First-principles data

At the HSE06 on r2SCAN geometries level, an O atom (bonded to 1 In, 1 Ga and 2 Zn; 3.08 Å from the defect) at interstitial H (charge +1; as a hydroxyl; nearest metals Ga at 2.5 Å, Zn at 2.7 Å, In at 2.9 Å, Ga at 3.0 Å and In at 3.0 Å) in low-density amorphous InGaZnO₄ (5.24 g/cm³) (remark: such values missed their lab check; a learned potential made the glass; the sign means little, as η is near 1) shows a quadrupole coupling C_Q of ¹⁷O of -1.82 MHz.

According to vdW-DF2, COS adsorbed on bare NiAl(110) (coverage 1.08 per nm², intact) (remark: the same calculation in r2SCAN+rVV10 missed its lab check; at best metastable, as a reacted form is lower in r2SCAN+rVV10) has an adsorption energy (negative if bound) of -0.26 eV.

According to HISS, K on Ga's site in wurtzite GaN (space group P63mc) (net spin 2 μB at charge 0 and 1 μB at charge -1) (remark: the spin is unsure; from an extrapolated curve; such barriers missed their lab check, and real ones can be far lower) has a classical capture barrier from the configuration-coordinate curves (electron capture at charge 0) of 1.00 eV and a classical capture barrier from the configuration-coordinate curves (hole capture at charge -1) of 0.28 eV.

At the HSE06 ΔSCF on r2SCAN+rVV10 geometries level, an O atom (bonded to C, and to Ge of the surface) of intact adsorbed acetic acid on pristine p(2×2)-reconstructed Ge(100) with buckled dimers (at a coverage of 0.78/nm²) (remark: less sure, as electrons probably drifted into a level that the hole pulls down) shows a core-level O 1s binding energy (from the vacuum level of the adsorbate-free surface, calibrated to one measured line) of 538.08 eV.

At the detailed balance with unit sticking on optB88-vdW//rev-vdW-DF2 level, HCHO adsorbed on Hf/N-terminated HfN(100) (remark: the same calculation in rev-vdW-DF2 missed its lab check on binding energies; the program warned about an electronic state) shows a log10 of the desorption rate constant in s⁻¹ (200 °C) of -9.5, a log10 of the desorption rate constant in s⁻¹ (300 °C) of -4.9 and a log10 of the desorption rate constant in s⁻¹ (400 °C) of -1.7.

According to DD-PBE0 on HSE06 geometries, Al on the Si site (Al_Si) in zircon-type hafnium silicate (charge 0, spin 1/2, about Cs symmetry, nucleus: Al with 4 O at 1.70 to 1.82 Å, part of the defect, 1.82 Å from the atom with the most spin) (remark: a lower, rearranged state exists; the sign means little, as η is near 1) has a quadrupole coupling eQVzz/h of ²⁷Al of 14.1 MHz.

At the DD-PBE0 on HSE06 geometries level, a Si-on-C antisite (Si_C) in 4H-silicon carbide (space group P6₃mc, No. 186) (4H polytype, charge +1, spin 1/2, on the quasi-cubic site of C, about C1 symmetry, nucleus: C with 4 Si at 1.85 to 1.90 Å, 3.18 Å from the atom with the most spin) shows an isotropic ¹³C hyperfine coupling a of 3.66 MHz, an axial ¹³C hyperfine coupling b (A∥ = a + 2b) of 3.71 MHz and a net spin on the atom (in its Voronoi cell) of 0.032 electrons.

At the DD-PBE0 on HSE06 geometries level, interstitial O next to interstitial O in monoclinic HfO2 (space group P21/c) (charge +1, spin 1/2, about C1 symmetry) shows a net spin on all the Hf atoms of -0.02 electrons and a net spin on all the O atoms of 1.02 electrons.

At the DFT-LDA level, wurtzite AlN with Si on 6.25% of the cation sites and compensating vacancies on 2.08% of the cation sites ((0001) film at -3% biaxial strain, one quasi-random Al44Si3N48 cell, single domain) (remark: not checked against measurements) shows an elastic constant C11 of 439 GPa, an elastic constant C12 of 184 GPa, an elastic constant C13 of 114 GPa, an elastic constant C33 of 447 GPa and an elastic constant C44 of 98 GPa.

According to PW6B95-D3(BJ)//ωB97X-D3(BJ), the vapor-phase oxidative addition (OA) step RhCl(CO)₂ + N₂H₄ → Rh(NH₂)₂Cl(CO)₂ (remark: the same calculation in ωB97M-V missed its lab check on transition metals' reaction enthalpies) has a reaction enthalpy at 298 K of -27.6 kJ/mol.

At the rev-vdW-DF2 level, SiF* + H* → HF* + Si* on an Si-terminated tetragonal-phase MoSi₂(112) slab (remark: this method missed its lab check; the surface itself rearranges) shows an activation barrier from the separately adsorbed reactants of 1.99 eV.

At the scalar-relativistic r2SCAN level, an isolated pair of neutral Ca and Nb atoms (lowest electronic state found) shows a highest occupied orbital energy (0.25 Å apart) of -4.88 eV, a highest occupied orbital energy (0.3 Å apart) of -5.52 eV, a highest occupied orbital energy (0.35 Å apart) of -3.81 eV, a highest occupied orbital energy (0.4 Å apart) of -4.43 eV, a highest occupied orbital energy (0.45 Å apart) of -4.21 eV and a highest occupied orbital energy (0.5 Å apart) of -4.28 eV.

At the r2SCAN+rVV10 level, the reaction O-H* + HfCp(OMe)3 → O-Hf(C5H5)(OMe)2* + MeOH (HfCp(OMe)3 = (cyclopentadienyl)trimethoxohafnium) on methylated amorphous SiO₂ with 2.8 × 10¹⁴ Si-CH₃/cm² and 1.4 × 10¹⁴ OH/cm² (SiOCH model) (1.45 nm² periodic slab model) (remark: this method missed its lab check on barriers; one patch of a glass that a learned potential made; the slab may have a lower form) shows an activation barrier (from the adsorbed state) of 0.29 eV and a transition-state energy (relative to the separated reactants) of -0.84 eV.

According to optB88-vdW//rev-vdW-DF2, the reaction HCl* → Cl* + H* on Al-terminated θ-CuAl2(001) precovered with 9.6 Cl per nm² (periodic surface cell of 1.46 square nanometres) (remark: the same calculation in rev-vdW-DF2 missed its lab check on clean surfaces' barriers; the surface itself rearranges; an adsorbed state may be short-lived; the layer has a lower arrangement that the search missed; may include a further rebuilding of the surface) has a reverse activation barrier from the separately adsorbed products of 1.75 eV.

At the transition-state theory on rev-vdW-DF2//r2SCAN+rVV10 level, the reaction HfCp(OMe)3 → C8H13HfO3* + H* (by C-H scission; HfCp(OMe)3 = (cyclopentadienyl)trimethoxohafnium) at a full inhibitor layer of aniline (bound by aniline → C6H6N* + ½ H2; 1.9 per nm²) on bare Ru(0001) slab (1.57 nm² supercell, gas pressure 10 Pa) (remark: not checked against measurements; with estimated vibrations) shows a Arrhenius activation energy of the reaction from the adsorbed state (250 °C) of 0.40 eV, a log10 of the rate constant of the reaction from the adsorbed state in s⁻¹ (250 °C) of 9.3, a log10 of the reverse rate constant in s⁻¹ (250 °C) of 5.5 and a log10 of the reaction probability per collision (250 °C) of -5.2.

According to ωB97M-V//ωB97X-D3(BJ), gaseous ZnH(NH2) (name: amidohydridozinc) (remark: more diffuse functions might bind the anion more; the ion is at best metastable) has a Zn 4s share of the extra electron's orbital in the relaxed anion of 30 %, a H 1s share of the extra electron's orbital in the relaxed anion of 14 %, a share of the extra electron's orbital in the relaxed anion that lies outside the free atoms' occupied shells of 49 % and a root-mean-square radius of the extra electron's orbital in the relaxed anion of 2.7 Å.

At the HSE level, Cr on the Ga site (Cr_Ga) in beta-gallium oxide (charge 0, spin 3/2, on the Ga site with 6 O at a mean 2.00 Å, about Cs symmetry, nucleus: Ga with 4 O at 1.83 to 1.87 Å, 3.41 Å from the atom with the most spin, mean of 2 alike) shows a quadrupole coupling eQVzz/h of ⁶⁹Ga of 15.3 MHz, a field-gradient asymmetry η of 0.66, a net spin on the atom (in its Voronoi cell) of 0.002 electrons, a net s spin on the atom (in its PAW sphere) of 0.001 electrons and a net p spin on the atom (in its PAW sphere) of 0.001 electrons.

According to scalar-relativistic r2SCAN, the H–Hf pair (neutral atoms, isolated) (lowest state found, referenced to the free atoms) (remark: not checked against measurements) has an interaction energy (0.3 Å apart) of 488.3 eV, an interaction energy (0.35 Å apart) of 333.7 eV and an interaction energy (0.4 Å apart) of 236.4 eV.

According to scalar-relativistic Hartree-Fock, the Zr–Xe pair (neutral atoms, isolated) (lowest state found, referenced to the free atoms) (remark: not checked against measurements) has an interaction energy (0.8 Å apart) of 644.3 eV, an interaction energy (0.9 Å apart) of 417.4 eV, an interaction energy (1 Å apart) of 282.8 eV, an interaction energy (1.1 Å apart) of 196.3 eV, an interaction energy (1.2 Å apart) of 137.9 eV and an interaction energy (1.3 Å apart) of 97.74 eV.

At the HSE06 on r2SCAN geometries level, an In atom (bonded to 7 O at 2.12 to 2.40 Å) in amorphous In-Ga mixed oxide with a molar In-to-Ga ratio of 1:1 (pristine, quenched model 4) (remark: such values missed their lab check, which had only other elements; a learned potential made the glass) shows a quadrupole coupling C_Q of ¹¹⁵In of -197 MHz.

According to r²SCAN, the hcp Ru(0001) / 1 atomic plane of rock-salt TiN(001) / hcp Ru(0001) junction (bottom-up layer order, 16:11:16 surface meshes in the common cell, largest strain 2.1%, in-plane misorientation of close-packed rows 4° between layers 1 and 2 and 4° between layers 2 and 3) (remark: an idealized interface; a layer is distorted or partly rebuilt; a lower structure may exist) has a net Bader charge per area of the lower Ru of -0.6 e/nm², a net Bader charge per area of the TiN of 1.8 e/nm² and a net Bader charge per area of the upper Ru of -1.2 e/nm².

At the transition-state theory on ωB97M-V//r2SCAN+rVV10 level, the reaction N-H* + Ru(EtCp)2 → N-Ru(EtCp)* + EtCpH (Ru(EtCp)2 = bis(ethylcyclopentadienyl)ruthenium) at a full inhibitor layer of trichloro(propyl)silane (bound by Si(nPr)Cl3 + H* → SiC3H7Cl2* + HCl; 2.6 per nm²) on a-Si₃N₄ with 4.3 NH₂/nm² and 4.3 NH/nm² (1.16 nm² supercell, gas pressure 10 Pa) (remark: not checked against measurements; a higher saddle may lie on the way; its edge-sharing tetrahedra may be unusually reactive; one patch of a glass that a learned potential made; the slab has a lower form; with estimated vibrations) shows a Arrhenius activation energy of the reaction from the adsorbed state (250 °C) of 4.58 eV, a log10 of the rate constant of the reaction from the adsorbed state in s⁻¹ (250 °C) of -31.2, a log10 of the reverse rate constant in s⁻¹ (250 °C) of 0.6 and a log10 of the reaction probability per collision (250 °C) of -40.7.

According to r2SCAN-D4//ωB97X-D3(BJ), the product complex of the gas-phase ligand exchange TiI4 + Al(N(CH3)2)3 → Ti(N(CH3)2)I3 + Al(N(CH3)2)2I (singlet state) (remark: not checked against measurements) has an enthalpy at 298 K relative to the separated reactants of -141.7 kJ/mol.

At the RPBE//rev-vdW-DF2 level, the reaction H2* + Cl* → HCl* + H* on Ru/Si-terminated CsCl-type RuSi(110) (remark: not checked against measurements) shows a reaction energy (each species adsorbed separately) of 0.54 eV.